At the r2SCAN level, AsGa4NP2 (#6) shows a minimum optical phonon frequency ω_min at the Γ point (imaginary modes negative) of 72.35 cm^-1.